Simulation summary

[r²SCAN+SOC] BaZrWN4 in P21/m: effective mass of electrons = 1.08 mₑ
[optB88-vdW] NSc2Sn in No. 166, (11-20) facet, t_film = 9.8 Å (remark: doubtful: it includes the strain energy of another functional's geometry): surface energy σ = 1.50 J/m²
[PBEsol] ZnAlSiN3 in P1, Pb substituting for Al, 1 in 6 (remark: doubtful: it relaxed to a cell whose proportions differ from the given one's by over 8%): total magnetization of the cell = 0.924 μ_B, maximum spin magnetic moment on a single atom = 0.151 μ_B
[r²SCAN+D3(BJ)] S3Ti in No. 63, two-dimensional crystal, 3L: electron affinity (EA) = 5.08 eV